First-principles data

[rev-vdW-DF2] MgSnO2 in Pm, neutral O vacancy (site 4 of 6), 24-atom cell, from the pure elements: E_form = 4.23 eV
[WC] hafnium oxide (HfO2) in P42/nmc, #137, (101)-oriented surface, 11.7-Å-thick slab: ionization potential = 6.82 eV